First-principles data

| Crystal | Space group | System | Theory | Result |
|---|---|---|---|---|
| Rh6CoNiAl8 | I4/mmm | -1.5% biaxial strain in the (001) plane | AM05 | density of states within about 0.4 eV of the Fermi energy 0.369 states/eV per atom |
| CdHgZn4Te6 | #156 | - | r²SCAN | ΔE_f -0.48 eV per atom |